HfNbZn6 [P4/mmm] by DFT-HSE06 → calculated Eg 0.0 eV
Pb2GeSiTe8 [C2/m] by SCAN+rVV10 → calculated Eg 0.0 eV
Sc2O2Se [P-3m1] by DD-RSH-CAM+SOC → calculated Eg 2.5 eV
HgCd2TeSe2 [Cm] by HSE03 → calculated Eg 0.2 eV